DFT results

At the HSE06 level, In on Ge's site next to In on Ge's site in diamond-cubic Ge in Fd-3m (net spin 0 μB at charge 0 and 1 μB at charge -1) (remark: the pair isn't bound at some charges; from an extrapolated curve; such barriers missed their lab check, and real ones can be far lower) shows a classical activation energy for electron capture at charge 0, from the CC diagram of 0.14 eV.
At the DD-r2SCAN level, Ge substituting for La in hexagonal lanthana (spin-polarized, total moment 1 μB at charge state 0 and 0 μB at charge state -1, not the lowest-energy structure but a metastable one at charge state -1) (remark: one charge is never the lowest (negative U); one vibration describes it poorly; such barriers missed their lab check, and real ones can be far lower) shows a classical activation energy for electron capture at charge 0, from the CC diagram of 0.18 eV and an Eb (Marcus), electron capture, q = 0 of 0.08 eV.
At the r2SCAN level, Au on a lattice site paired with vanadium in an interstitial position in silicon (total spin moment of 1 μB in the +1 charge state and 2 μB in the 0 charge state) (remark: may be a broken-symmetry spin state; from an extrapolated curve; such barriers missed their lab check, and real ones can be far lower) shows a classical hole capture barrier at charge 0 from the configuration coordinate diagram of 0.12 eV.
According to r2SCAN, N substituting for O paired with N substituting for O in m-hafnia (first O site 3-coordinate by Hf, mean 2.08 Å, second O site 3-coordinate by Hf, mean 2.08 Å, spin-only moments 1 μB (charge +1) and 0 μB (charge 0)) (remark: it has rearranged away from the named sites; one charge is never the lowest (negative U); the host also self-traps holes; from an extrapolated curve; such barriers missed their lab check, and real ones can be far lower) has a classical hole capture barrier at charge 0 from the configuration coordinate diagram of 0.11 eV.
According to r2SCAN, Al substituting for Sc in cubic scandia in Ia-3, #206 (6-fold O-coordinated Sc site, mean distance 2.12 Å, total magnetic moment 0 μB for q = 0 and 1 μB for q = -1) (remark: one charge would lose its carrier to a band; from an extrapolated curve; such barriers missed their lab check, and real ones can be far lower) has a classical activation energy for electron capture at charge 0, from the CC diagram of 0.39 eV and an Eb (Marcus), electron capture, q = 0 of 0.40 eV.
According to r2SCAN, Cu on Hf's site in HfSiO4 in I41/amd (net spin 1 μB at charge -2 and 0 μB at charge -3) (remark: such barriers missed their lab check, and real ones can be far lower) has a classical activation energy for electron capture at charge -2, from the CC diagram of 0.16 eV and an Eb (Marcus), electron capture, q = -2 of 0.13 eV.
According to HSE06, a vacancy of Al in θ-Al2O3 in C2/m (on the Al site with 4 O neighbours at a mean 1.77 Å, net spin 2 μB at charge +1 and 3 μB at charge 0) (remark: the spin is unsure; the carrier changes its orbital on the way; one vibration describes it poorly; from an extrapolated curve; such barriers missed their lab check, and real ones can be far lower) has a classical activation energy for electron capture at charge +1, from the CC diagram of 0.06 eV and a classical hole capture barrier at charge 0 from the configuration coordinate diagram of 1.88 eV.
According to HISS, a vacant Ge site in alpha-quartz germania (spin-polarized, total moment 0 μB at charge state -2 and 1 μB at charge state -3, not the lowest-energy structure but a metastable one at charge state -2) (remark: a lower electronic state was found; one charge is never the lowest (negative U); an unsure charge correction; the carrier changes its orbital on the way; one vibration describes it poorly; from an extrapolated curve; such barriers missed their lab check, and real ones can be far lower) has a classical activation energy for electron capture at charge -2, from the CC diagram of 0.03 eV.
According to r2SCAN, Ge substituting for Si paired with P substituting for Si in beta-silicon nitride (spin-polarized, total moment 1 μB at charge state 0 and 0 μB at charge state -1, not the lowest-energy structure but a metastable one at charge state -1) (remark: one charge is never the lowest (negative U); from an extrapolated curve; such barriers missed their lab check, and real ones can be far lower) has a classical hole capture barrier at charge -1 from the configuration coordinate diagram of 1.01 eV.
At the DD-r2SCAN level, Te substituting for O in bixbyite indium(III) oxide (total spin moment of 1 μB in the +5 charge state and 0 μB in the +4 charge state) (remark: one charge is never the lowest (negative U); it has rearranged away from the named sites; an unsure charge correction; from an extrapolated curve; such barriers missed their lab check, and real ones can be far lower) shows a classical activation energy for electron capture at charge +5, from the CC diagram of 0.62 eV.
According to DD-r2SCAN, H in an interstitial position in zinc telluride (total spin moment of 1 μB in the 0 charge state and 0 μB in the -1 charge state) (remark: one charge is never the lowest (negative U); one vibration describes it poorly; such barriers missed their lab check, and real ones can be far lower) has a classical activation energy for electron capture at charge 0, from the CC diagram of 0.00 eV.
At the r2SCAN level, Mg on Zn's site next to N on O's site in InGaZnO4 in P2/m (with its cations ordered, on the O site with 2 Ga + 2 Zn neighbours at a mean 2.03 Å, net spin 1 μB at charge 0 and 0 μB at charge -1) (remark: the pair isn't bound at some charges; such barriers missed their lab check, and real ones can be far lower) shows a classical activation energy for electron capture at charge 0, from the CC diagram of 0.06 eV, an Eb (Marcus), electron capture, q = 0 of 0.04 eV and a Marcus activation energy for hole capture by the defect in charge state -1 of 0.01 eV.
According to HISS, N on C's site next to interstitial H in C in Fd-3m (net spin 1 μB at charge +1 and 0 μB at charge 0) (remark: such barriers missed their lab check, and real ones can be far lower) has a classical hole capture barrier at charge 0 from the configuration coordinate diagram of 1.38 eV and a Marcus activation energy for hole capture by the defect in charge state 0 of 0.05 eV.
According to HISS, Mn substituting for Ti in rutile (titania) (total spin moment of 4 μB in the -1 charge state and 5 μB in the -2 charge state) (remark: depends on the cell's size; the host also self-traps holes; from an extrapolated curve; such barriers missed their lab check, and real ones can be far lower) has a classical hole capture barrier at charge -2 from the configuration coordinate diagram of 0.29 eV.
At the HISS level, Pd substituting for Al in aluminum nitride (total spin moment of 2 μB in the +1 charge state and 3 μB in the 0 charge state) (remark: such barriers missed their lab check, and real ones can be far lower) shows a classical hole capture barrier at charge 0 from the configuration coordinate diagram of 0.21 eV and a Marcus activation energy for hole capture by the defect in charge state 0 of 0.15 eV.
At the HSE06 level, C substituting for B in c-boron nitride (total spin moment of 1 μB in the 0 charge state and 0 μB in the -1 charge state) (remark: one charge is never the lowest (negative U); such barriers missed their lab check, and real ones can be far lower) shows a classical activation energy for electron capture at charge 0, from the CC diagram of 0.09 eV.
According to HISS, Ti substituting for Si in orthorhombic disilicon dinitride oxide in Cmc2_1, #36 (spin-polarized, total moment 2 μB at charge state -2 and 1 μB at charge state -3, not the lowest-energy structure but a metastable one at charge state -2) (remark: one charge is never the lowest (negative U); such barriers missed their lab check, and real ones can be far lower) has a classical activation energy for electron capture at charge -2, from the CC diagram of 0.45 eV, an Eb (Marcus), electron capture, q = -2 of 0.55 eV and a Marcus activation energy for hole capture by the defect in charge state -3 of 1.94 eV.
According to r2SCAN, Os substituting for Ti in antiferrodistortive STO (total spin moment of 2 μB in the +2 charge state and 3 μB in the +1 charge state) (remark: the carrier changes its orbital on the way; depends on the cell's size; may include a distortion of the host itself; such barriers missed their lab check, and real ones can be far lower) has a classical activation energy for electron capture at charge +2, from the CC diagram of 0.15 eV, an Eb (Marcus), electron capture, q = +2 of 0.16 eV and a Marcus activation energy for hole capture by the defect in charge state +1 of 0.00 eV.
According to HISS, Y substituting for Ca in cubic calcium fluoride (total spin moment of 0 μB in the +1 charge state and 1 μB in the 0 charge state) (remark: one charge is never the lowest (negative U); from an extrapolated curve; such barriers missed their lab check, and real ones can be far lower) has a classical activation energy for electron capture at charge +1, from the CC diagram of 0.14 eV and an Eb (Marcus), electron capture, q = +1 of 0.16 eV.
At the DD-r2SCAN level, As on Zn's site in wurtzite ZnO in P63mc (net spin 0 μB at charge +3 and 1 μB at charge +2) (remark: one charge is never the lowest (negative U); such barriers missed their lab check, and real ones can be far lower) shows a classical hole capture barrier at charge +2 from the configuration coordinate diagram of 0.11 eV.
At the DD-r2SCAN level, Mg substituting for Si paired with a Si-on-C antisite defect in 4H-silicon carbide (C(k) and Si(k) sites, spin moment 2 μB in the +2 charge state and 1 μB in the +1 charge state, with the +1 state in a metastable geometry) (remark: one charge is never the lowest (negative U); it has rearranged away from the named sites; from an extrapolated curve; such barriers missed their lab check, and real ones can be far lower) shows a classical activation energy for electron capture at charge +2, from the CC diagram of 0.67 eV.
At the HSE06 level, Pd substituting for Cd in cadmium telluride (total spin moment of 3 μB in the +1 charge state and 2 μB in the 0 charge state) (remark: from an extrapolated curve; such barriers missed their lab check, and real ones can be far lower) shows a classical activation energy for electron capture at charge +1, from the CC diagram of 1.35 eV.
At the r2SCAN level, Re substituting for Sn in rutile stannic oxide (total spin moment of 2 μB in the +1 charge state and 3 μB in the 0 charge state) (remark: one charge would lose its carrier to a band; from an extrapolated curve; such barriers missed their lab check, and real ones can be far lower) shows a classical hole capture barrier at charge 0 from the configuration coordinate diagram of 0.40 eV.
At the HISS level, P substituting for Se in zinc(II) selenide (total spin moment of 0 μB in the +1 charge state and 1 μB in the 0 charge state) (remark: one vibration describes it poorly; such barriers missed their lab check, and real ones can be far lower) shows a classical activation energy for electron capture at charge +1, from the CC diagram of 0.02 eV and a classical hole capture barrier at charge 0 from the configuration coordinate diagram of 0.39 eV.